Relaxed structures from a DFT study of randomly placed Pd atoms on Ru sites in Ru (P63/mmc); 3.1 per 100 lattice sites

They can include metastable forms, forms that only their symmetry keeps from distorting, and reference structures, such as a clean host or a free molecule. Many lattices were held, and may come from another functional. Learned potentials proposed many of the starting structures, and made any amorphous part.

A periodic cell (6 Pd and 186 Ru atoms), relaxed in PBEsol with the lattice free:
192
Lattice="5.3772 -9.3127 -8.4804 10.7529 0.0014 8.4779 -5.3779 -9.3114 8.4782" pbc="T T T"
Ru 5.378 -10.867 -5.335
Ru 4.032 -8.537 -5.301
Ru 6.722 -8.53 -5.326
Ru 2.689 -12.417 -3.184
Ru 5.359 -12.432 -3.178
Ru 4.016 -10.091 -3.175
Pd 6.718 -10.098 -3.192
Ru 2.688 -7.761 -3.193
Ru 5.358 -7.733 -3.215
Ru 8.082 -7.73 -3.208
Ru 4.032 -5.441 -3.184
Ru 9.42 -10.085 -3.143
Ru 2.69 -15.524 -1.068
Ru 1.342 -13.193 -1.062
Ru 4.034 -13.185 -1.052
Ru 6.723 -13.189 -1.067
Ru 2.686 -10.867 -1.057
Ru 10.759 -10.867 -1.057
Ru 1.362 -8.542 -1.092
Ru 4.008 -8.526 -1.071
Ru 9.423 -8.53 -1.064
Ru 12.088 -8.529 -1.057
Ru 2.693 -6.232 -1.059
Ru 5.362 -6.192 -1.062
Ru 8.08 -6.188 -1.056
Pd 1.347 -3.877 -1.059
Ru 4.057 -3.886 -1.072
Ru 5.362 -10.895 -1.028
Ru 8.081 -10.887 -1.025
Pd 6.718 -8.525 -1.042
Ru 5.376 -3.114 1.032
Ru -0.001 -17.066 1.055
Ru 2.684 -17.069 1.053
Ru 1.347 -14.741 1.059
Ru 4.032 -14.746 1.056
Ru 6.722 -14.743 1.059
Ru 0 -12.418 1.054
Ru 2.682 -12.407 1.062
Ru 5.374 -12.422 1.067
Ru 8.068 -12.421 1.067
Ru 10.754 -12.418 1.063
Ru 1.359 -10.106 1.059
Ru 4.032 -10.085 1.058
Ru 6.722 -10.098 1.082
Ru 9.41 -10.087 1.056
Ru 12.094 -10.081 1.06
Ru 14.783 -10.085 1.063
Pd 0.001 -7.767 1.063
Ru 2.708 -7.768 1.067
Ru 5.353 -7.758 1.094
Ru 8.082 -7.752 1.093
Ru 10.753 -7.758 1.06
Ru 13.445 -7.761 1.053
Ru 1.35 -5.421 1.09
Ru 4.027 -5.433 1.054
Ru 6.718 -5.443 1.05
Ru 9.413 -5.431 1.057
Ru -0.009 -3.103 1.084
Ru 2.694 -3.11 1.089
Ru 1.339 -0.777 1.05
Ru 6.719 -3.908 3.148
Ru 9.417 -3.883 3.146
Ru 2.678 -1.55 3.145
Ru 4.017 -17.833 3.176
Ru -0.006 -15.512 3.172
Ru 2.694 -15.524 3.171
Ru 5.377 -15.517 3.179
Ru 8.06 -15.528 3.179
Ru -1.345 -13.19 3.176
Ru 1.341 -13.189 3.177
Ru 4.031 -13.194 3.176
Ru 6.721 -13.194 3.179
Ru 9.412 -13.187 3.182
Ru 12.096 -13.194 3.184
Ru -0.001 -10.86 3.178
Ru 2.692 -10.863 3.179
Ru 5.378 -10.868 3.183
Ru 8.064 -10.865 3.185
Ru 10.753 -10.861 3.177
Ru 13.435 -10.865 3.178
Ru -1.355 -8.539 3.207
Ru 1.351 -8.546 3.209
Ru 4.035 -8.537 3.187
Ru 6.719 -8.535 3.174
Ru 9.413 -8.538 3.178
Ru 12.096 -8.536 3.177
Ru 0.001 -6.201 3.208
Ru 2.69 -6.203 3.178
Ru 5.368 -6.207 3.18
Ru 8.061 -6.192 3.186
Ru 10.755 -6.209 3.172
Ru 13.441 -6.208 3.173
Ru -1.349 -3.877 3.183
Ru 1.343 -3.873 3.189
Ru 4.027 -3.902 3.176
Pd 5.383 -1.554 3.181
Ru 5.386 -17.08 5.289
Ru 8.067 -17.072 5.303
Ru 1.343 -14.745 5.294
Ru 4.025 -14.746 5.293
Ru 6.721 -14.742 5.297
Ru 9.407 -14.743 5.297
Ru 12.101 -14.74 5.298
Ru -2.695 -12.407 5.268
Ru 0.005 -12.412 5.285
Ru 2.686 -12.416 5.303
Ru 5.377 -12.413 5.297
Ru 8.066 -12.416 5.297
Ru 10.752 -12.414 5.303
Ru -1.344 -10.09 5.293
Ru 1.347 -10.089 5.299
Ru 4.031 -10.093 5.295
Ru 6.719 -10.086 5.296
Ru 9.404 -10.088 5.297
Ru 12.112 -10.093 5.298
Ru -2.693 -7.762 5.295
Ru -0.004 -7.759 5.303
Ru 2.689 -7.759 5.3
Ru 5.384 -7.754 5.302
Ru 8.064 -7.76 5.295
Ru 10.749 -7.754 5.294
Ru 6.708 -5.451 5.301
Ru -1.34 -5.42 5.303
Ru 1.343 -5.434 5.305
Ru 4.027 -5.425 5.304
Ru 9.423 -5.443 5.301
Ru 12.096 -5.436 5.265
Ru 2.717 -3.123 5.296
Ru 5.355 -3.12 5.331
Pd 8.056 -3.098 5.288
Ru 10.764 -3.101 5.266
Ru 6.708 -0.747 5.327
Ru 9.417 -17.854 7.421
Ru 5.374 -15.521 7.411
Ru 8.063 -15.512 7.413
Ru 10.752 -15.519 7.412
Ru 1.331 -13.191 7.414
Ru 4.03 -13.2 7.414
Ru 6.723 -13.19 7.418
Ru 9.41 -13.189 7.411
Ru -0.004 -10.865 7.418
Ru 2.691 -10.863 7.414
Ru 5.375 -10.86 7.421
Ru 8.061 -10.868 7.413
Ru 10.753 -10.857 7.417
Ru -2.678 -10.843 7.416
Ru -4.036 -8.532 7.421
Ru -1.352 -8.545 7.418
Ru 1.346 -8.534 7.417
Ru 4.036 -8.532 7.419
Ru 6.721 -8.537 7.413
Ru 9.403 -8.529 7.391
Ru 0.001 -6.206 7.426
Ru 2.685 -6.209 7.422
Ru 5.374 -6.211 7.425
Ru 8.065 -6.207 7.42
Ru 10.747 -6.218 7.392
Ru 4.021 -3.877 7.433
Ru 6.724 -3.889 7.448
Ru 9.392 -3.876 7.44
Ru 8.064 -1.537 7.449
Ru 10.735 -1.535 7.411
Ru 6.718 -14.745 9.529
Ru 9.407 -14.741 9.535
Ru 2.683 -12.417 9.539
Ru 5.375 -12.415 9.527
Ru 8.068 -12.403 9.533
Ru -1.347 -10.081 9.517
Ru 1.352 -10.079 9.506
Ru 4.034 -10.084 9.529
Ru 6.718 -10.09 9.543
Ru 9.393 -10.101 9.53
Ru -0.004 -7.763 9.537
Ru 2.686 -7.756 9.535
Ru 5.389 -7.76 9.541
Ru 8.045 -7.762 9.539
Ru 4.03 -5.434 9.541
Ru 6.717 -5.432 9.541
Ru 9.405 -5.411 9.536
Ru 8.066 -3.11 9.539
Ru 6.724 -13.19 11.648
Ru 2.705 -10.843 11.628
Ru 5.358 -10.86 11.653
Ru 8.068 -10.861 11.652
Ru 1.357 -8.517 11.652
Ru 4.032 -8.529 11.651
Ru 6.718 -8.536 11.658
Ru 5.38 -6.208 11.664
Ru 8.069 -6.207 11.653
Ru 4.041 -10.062 13.773
Ru 6.719 -10.089 13.777
Ru 5.37 -7.764 13.772

A periodic cell (6 Pd and 186 Ru atoms), relaxed in PBEsol with the lattice free:
192
Lattice="-8.0574 9.3076 -4.2449 -2.6875 4.6501 12.7299 10.7528 9.314 -0.0044" pbc="T T T"
Ru -6.715 8.534 -3.185
Ru -5.371 10.856 -3.18
Ru -2.69 10.871 -3.19
Ru -4.011 13.168 -3.184
Ru -1.336 13.19 -3.179
Ru -0.001 15.517 -3.181
Ru 2.697 15.52 -3.181
Ru 1.351 17.837 -3.19
Ru -4.023 5.435 -1.066
Ru -1.347 5.429 -1.063
Ru 1.327 5.403 -1.09
Ru -5.375 7.758 -1.059
Ru -2.67 7.762 -1.07
Ru -0.016 7.761 -1.058
Pd 2.677 7.765 -1.066
Ru -6.717 10.089 -1.068
Ru -4.022 10.088 -1.064
Ru -1.337 10.086 -1.065
Ru 1.338 10.104 -1.069
Ru 6.723 10.086 -1.066
Ru -5.363 12.411 -1.063
Ru -2.681 12.41 -1.059
Ru 0.013 12.401 -1.062
Ru 2.691 12.422 -1.063
Ru 5.381 12.409 -1.059
Ru 8.07 12.416 -1.07
Ru -1.335 14.746 -1.062
Ru 1.353 14.737 -1.069
Ru 4.04 14.745 -1.072
Ru 0.01 17.073 -1.094
Ru 2.695 17.07 -1.075
Ru 4.051 10.115 -1.04
Ru -6.736 8.538 1.028
Ru -4.014 8.537 1.027
Ru 5.376 10.852 1.032
Ru 4.028 13.196 1.022
Ru 6.732 13.202 1.023
Ru 2.694 15.522 1.049
Ru 5.377 15.507 1.025
Ru 0.001 1.562 1.06
Ru -1.339 3.881 1.058
Ru 1.331 3.858 1.064
Ru -2.674 6.212 1.058
Ru -0.015 6.206 1.054
Pd 2.688 6.193 1.081
Ru 5.391 6.192 1.056
Ru -1.345 8.537 1.06
Ru 6.728 8.536 1.059
Ru 1.328 8.562 1.09
Ru 4.046 8.557 1.077
Ru -8.06 10.859 1.057
Ru -5.374 10.851 1.058
Ru -2.685 10.863 1.056
Ru 0.015 10.857 1.055
Ru 2.694 10.863 1.06
Ru 8.063 10.872 1.058
Ru -6.72 13.181 1.059
Ru -4.021 13.191 1.06
Ru -1.338 13.188 1.053
Ru 1.341 13.201 1.053
Ru -2.694 15.491 1.059
Ru 0.021 15.501 1.053
Pd -1.338 17.835 1.064
Ru 1.369 17.842 1.055
Ru 5.37 7.75 3.15
Ru 6.73 10.077 3.147
Ru -0.013 3.101 3.185
Ru -4.01 5.43 3.181
Ru -1.339 5.429 3.184
Ru 1.331 5.421 3.215
Ru 4.042 5.422 3.211
Pd -5.371 7.76 3.178
Ru -2.667 7.751 3.182
Ru -0.007 7.757 3.184
Ru 2.695 7.774 3.204
Ru -6.731 10.098 3.183
Ru -4.012 10.098 3.178
Ru -1.336 10.091 3.178
Ru 1.342 10.084 3.181
Ru 4.033 10.067 3.189
Ru 9.412 10.085 3.178
Ru -8.052 12.397 3.186
Ru -5.367 12.409 3.174
Ru -2.69 12.402 3.176
Ru 0.019 12.411 3.182
Ru 2.676 12.428 3.172
Pd 5.383 12.418 3.175
Ru 8.081 12.433 3.17
Ru -4.026 14.733 3.185
Ru -1.335 14.747 3.178
Ru 1.351 14.735 3.181
Ru 4.019 14.74 3.184
Ru -2.694 17.053 3.208
Ru 0.026 17.061 3.209
Ru 2.679 17.062 3.186
Ru 1.347 19.399 3.175
Ru -1.347 3.87 5.311
Ru -2.685 6.207 5.305
Ru 0.001 6.204 5.305
Ru 2.686 6.204 5.303
Ru -4.02 8.536 5.332
Ru -1.344 8.533 5.299
Ru 1.357 8.534 5.308
Ru 4.01 8.528 5.308
Ru -8.063 10.858 5.302
Ru -5.372 10.856 5.3
Ru -2.684 10.859 5.306
Ru 0.003 10.859 5.302
Ru 2.692 10.863 5.296
Ru 5.372 10.869 5.337
Ru 8.069 10.886 5.298
Ru -9.397 13.184 5.301
Ru -6.717 13.185 5.303
Ru -4.028 13.182 5.303
Ru -1.342 13.187 5.291
Ru 1.346 13.189 5.303
Ru 4.038 13.18 5.332
Ru 6.73 13.194 5.334
Ru -5.371 15.509 5.299
Ru -2.684 15.503 5.308
Ru 0.006 15.516 5.304
Ru 2.691 15.525 5.298
Ru 5.378 15.505 5.33
Ru -4.033 17.847 5.303
Ru -1.337 17.84 5.298
Ru 1.349 17.845 5.303
Ru 4.029 17.85 5.326
Ru 0.003 20.173 5.302
Ru -1.343 5.434 7.425
Ru 1.342 5.427 7.427
Ru -5.374 7.753 7.42
Ru -2.681 7.754 7.428
Ru 0.003 7.754 7.424
Ru 2.689 7.752 7.426
Ru -6.718 10.082 7.423
Ru -4.027 10.084 7.427
Ru -1.34 10.078 7.415
Ru 1.349 10.082 7.423
Ru 4.039 10.078 7.425
Ru -8.058 12.409 7.427
Ru -5.372 12.41 7.419
Ru -2.688 12.41 7.419
Ru -0.003 12.406 7.398
Ru 2.698 12.403 7.394
Ru 5.382 12.412 7.423
Ru 8.068 12.418 7.432
Ru -6.712 14.735 7.424
Ru -4.025 14.734 7.423
Ru -1.337 14.741 7.416
Ru 4.031 14.737 7.423
Ru 6.724 14.742 7.426
Ru 1.349 14.752 7.383
Ru -5.372 17.071 7.418
Ru -2.68 17.061 7.418
Ru 0.006 17.069 7.418
Ru 2.691 17.073 7.423
Ru -1.336 19.392 7.428
Ru 1.349 19.398 7.411
Ru 0.013 21.725 7.419
Ru 6.726 10.092 7.455
Ru -2.692 6.199 9.545
Ru -4.033 8.529 9.545
Ru -1.342 8.532 9.54
Ru 1.348 8.522 9.545
Ru -0.011 10.831 9.52
Ru 2.705 10.847 9.537
Ru -8.06 10.859 9.549
Ru -5.371 10.861 9.542
Ru -2.689 10.86 9.543
Ru 5.376 10.862 9.545
Ru -6.717 13.183 9.545
Ru -4.019 13.177 9.54
Ru -1.374 13.19 9.508
Pd 1.357 13.191 9.522
Ru 4.056 13.185 9.547
Ru 6.708 13.188 9.546
Ru -2.686 15.515 9.539
Ru 2.701 15.536 9.533
Ru 5.381 15.519 9.542
Ru -1.333 17.828 9.541
Ru 1.347 17.841 9.543
Ru 4.031 17.836 9.541
Ru -0.001 6.201 9.552
Ru -0.001 15.533 9.555
Ru 1.365 10.055 11.631
Ru -1.346 5.427 11.664
Ru -2.681 7.759 11.664
Ru 0.003 7.754 11.67
Ru 4.042 10.079 11.67
Ru 2.723 12.403 11.704
Ru 5.368 12.41 11.665
Ru 6.72 14.737 11.679

A periodic cell (6 Pd and 186 Ru atoms), relaxed in PBEsol with the lattice free:
192
Lattice="1.3385 -2.3202 12.7148 -12.1076 -6.9893 0.0013 6.7164 -11.6305 -4.2461" pbc="T T T"
Ru -5.384 -17.069 -3.19
Ru -2.7 -17.069 -3.186
Ru -4.047 -14.74 -3.181
Ru -1.358 -14.741 -3.188
Ru 1.342 -14.748 -3.185
Ru -0.017 -12.406 -3.192
Ru 2.667 -12.405 -3.212
Ru 5.379 -12.406 -3.217
Ru 4.025 -10.086 -3.178
Ru -4.045 -17.843 -1.07
Ru -5.394 -15.525 -1.06
Ru -2.701 -15.513 -1.073
Ru -0.019 -15.529 -1.095
Ru -6.73 -13.189 -1.064
Ru -4.045 -13.185 -1.068
Ru -1.347 -13.185 -1.064
Ru 1.308 -13.176 -1.095
Pd 4.02 -13.181 -1.061
Ru -8.077 -10.864 -1.062
Ru -5.389 -10.869 -1.065
Ru -2.697 -10.859 -1.064
Ru -0.009 -10.858 -1.071
Ru 2.661 -10.844 -1.097
Ru 5.393 -10.845 -1.089
Ru -6.731 -8.537 -1.065
Ru -4.045 -8.54 -1.084
Ru -1.341 -8.539 -1.096
Ru 1.351 -8.543 -1.065
Ru 4.028 -8.519 -1.094
Ru -2.691 -6.198 -1.091
Ru -0.005 -6.201 -1.064
Ru 2.685 -6.2 -1.068
Ru 1.341 -3.877 -1.06
Ru -2.701 -12.414 1.05
Ru -4.06 -10.111 1.028
Ru -5.416 -7.756 1.03
Pd -2.684 -7.758 1.041
Ru -1.338 -5.414 1.05
Ru -2.69 -3.117 1.028
Ru -5.37 -17.068 1.053
Ru -2.715 -17.06 1.053
Ru -6.733 -14.726 1.061
Ru -4.038 -14.738 1.054
Ru -1.377 -14.74 1.055
Pd 1.336 -14.727 1.052
Ru -8.08 -12.418 1.056
Ru -5.394 -12.416 1.054
Ru -0.027 -12.38 1.054
Ru 2.659 -12.397 1.081
Ru 5.39 -12.419 1.082
Ru -9.422 -10.089 1.055
Ru -6.733 -10.089 1.059
Ru -1.326 -10.107 1.064
Ru 1.311 -10.084 1.057
Pd 4.024 -10.09 1.055
Ru -10.758 -7.765 1.06
Ru -8.066 -7.767 1.055
Ru 0.02 -7.757 1.051
Ru 2.667 -7.732 1.056
Ru -6.735 -5.433 1.054
Ru -4.041 -5.42 1.055
Ru 1.353 -5.436 1.055
Ru -0.013 -3.104 1.058
Ru 6.709 -13.182 3.147
Ru -4.046 -17.83 3.151
Ru -1.364 -17.836 3.177
Ru -5.393 -15.512 3.168
Ru -2.705 -15.51 3.175
Ru -0.02 -15.516 3.2
Ru 2.681 -15.519 3.199
Ru -6.727 -13.178 3.178
Ru -4.044 -13.184 3.178
Ru -1.365 -13.178 3.176
Ru 1.325 -13.172 3.207
Ru 4.017 -13.179 3.162
Ru -8.079 -10.861 3.177
Ru -5.396 -10.882 3.178
Ru -2.693 -10.875 3.171
Ru -0.008 -10.855 3.185
Ru 2.672 -10.851 3.207
Ru 5.382 -10.856 3.208
Ru -9.417 -8.535 3.177
Ru -6.749 -8.534 3.181
Pd -4.049 -8.539 3.193
Ru -1.32 -8.532 3.208
Ru 1.335 -8.529 3.178
Ru 4.027 -8.52 3.199
Ru -8.073 -6.208 3.182
Ru -5.391 -6.182 3.172
Ru -2.676 -6.178 3.203
Ru -0.008 -6.193 3.174
Ru 2.687 -6.199 3.18
Ru -4.037 -3.904 3.155
Ru -1.34 -3.906 3.177
Ru 1.339 -3.874 3.182
Ru 0.02 -1.545 3.168
Pd -4.048 -19.391 5.292
Ru -0.017 -17.062 5.291
Ru -5.399 -17.046 5.293
Ru -2.701 -17.044 5.295
Ru -6.73 -14.745 5.295
Ru -4.051 -14.74 5.294
Ru -1.367 -14.744 5.295
Ru 1.328 -14.733 5.286
Ru 4.021 -14.731 5.29
Ru -8.081 -12.408 5.297
Ru -5.391 -12.413 5.299
Ru -2.702 -12.408 5.292
Ru -0.016 -12.401 5.296
Ru 2.685 -12.407 5.293
Ru 5.347 -12.411 5.299
Ru -9.416 -10.092 5.297
Ru -6.734 -10.086 5.291
Ru -4.043 -10.096 5.324
Ru -1.355 -10.087 5.299
Ru 1.332 -10.083 5.297
Ru 4.025 -10.076 5.289
Ru -10.762 -7.762 5.303
Ru -8.071 -7.753 5.298
Ru 0 -7.752 5.296
Ru -5.395 -7.749 5.328
Ru -2.694 -7.741 5.319
Ru 2.682 -7.746 5.295
Ru -4.027 -5.453 5.303
Ru -6.741 -5.445 5.303
Ru -1.349 -5.426 5.302
Ru 1.345 -5.426 5.298
Ru -2.678 -3.116 5.326
Ru -0.025 -3.088 5.29
Ru -4.052 -17.826 7.443
Ru -1.362 -17.836 7.409
Ru -5.393 -15.51 7.414
Ru -2.704 -15.506 7.417
Ru -0.015 -15.509 7.416
Ru 2.669 -15.509 7.41
Ru -6.738 -13.186 7.414
Ru -4.046 -13.184 7.413
Ru -1.36 -13.184 7.412
Ru 1.331 -13.178 7.412
Ru 4.018 -13.177 7.404
Ru 6.705 -13.18 7.438
Ru -8.074 -10.86 7.412
Ru -5.388 -10.86 7.416
Ru -2.7 -10.858 7.415
Ru -0.01 -10.852 7.41
Ru 2.682 -10.851 7.42
Ru 5.371 -10.856 7.411
Ru -9.409 -8.542 7.388
Ru -6.731 -8.533 7.416
Ru -4.045 -8.53 7.421
Ru -1.35 -8.527 7.413
Ru 1.34 -8.525 7.415
Ru 4.025 -8.523 7.415
Ru -5.388 -6.2 7.412
Ru -2.688 -6.205 7.423
Ru -0.001 -6.201 7.41
Ru 2.686 -6.199 7.414
Ru -1.348 -3.878 7.422
Ru 1.335 -3.866 7.412
Ru -5.396 -17.058 9.534
Ru -6.737 -14.74 9.536
Ru -4.053 -14.737 9.532
Ru -1.358 -14.735 9.537
Ru -8.087 -12.399 9.534
Ru -5.393 -12.41 9.535
Ru -2.709 -12.407 9.53
Ru -0.015 -12.406 9.533
Ru 2.67 -12.404 9.531
Ru -9.41 -10.103 9.536
Ru -6.736 -10.085 9.532
Ru -4.045 -10.085 9.534
Ru -1.355 -10.08 9.529
Ru 1.34 -10.079 9.536
Ru 4.024 -10.072 9.523
Ru -8.058 -7.762 9.535
Ru -5.398 -7.756 9.536
Ru -2.695 -7.757 9.532
Ru -0.011 -7.749 9.531
Ru 2.681 -7.75 9.536
Ru -4.04 -5.433 9.541
Ru -1.348 -5.417 9.535
Ru 1.34 -5.425 9.536
Ru -0.02 -3.114 9.531
Ru -0.004 -6.2 11.65
Ru -8.076 -10.86 11.655
Ru -9.412 -8.539 11.683
Ru -6.73 -8.533 11.658
Ru -4.045 -8.525 11.653
Ru -5.387 -6.203 11.653
Ru -2.697 -6.204 11.651
Ru -1.355 -3.872 11.667
Ru 1.34 -3.868 11.65
